First-principles data

crystal & symmetry & theory & remark & formation energy [eV/atom] \\
\hline
BaPtZnIn & R3m & hybrid DFT (HSE06) & - & -0.64 \\
CdPb$_{2}$O$_{2}$ICl & Cm, no. 8 & DFT (LDA) & - & -1.31 \\
Pb$_{2}$SnPd$_{6}$Ca$_{3}$ & Immm, no. 71 & BEEF-vdW & doubtful: it includes the strain energy of another functional's geometry & -0.58 \\
HfS6TiZr & Cm, no. 8 & r2SCAN+D3(BJ) & - & -1.77 \\